{"formula": "wurtzite GaN", "sg": "P63mc", "case": "Cd on Ga's site next to Mg on Ga's site, charge 0, spin 1, about Cs symmetry, nucleus: Ga with 4 N at 1.90 to 1.95 Å, 3.98 Å from the atom with the most spin, mean of 2 alike", "xc": "DD-PBE0 on HSE06 geometries", "⁶⁹Ga quadrupole coupling constant [MHz]": 15.5, "spin density integrated over the atom's Voronoi cell [electrons]": -0.004}
{"formula": "monoclinic gallium(III) oxide", "case": "C_O-Ca_Ga associate, charge 0, spin 1/2, on the O site with 3 Ga at a mean 1.91 Å and the Ga site with 6 O at a mean 2.00 Å, about C1 symmetry, nucleus: Ga with 3 O at 1.84 to 1.87 Å and 1 C at 1.95 Å, 1.95 Å from the atom with the most spin", "xc": "DD-PBE0 on HSE06 geometries", "⁶⁹Ga quadrupole coupling constant [MHz]": -35.7, "spin density integrated over the atom's Voronoi cell [electrons]": 0.013}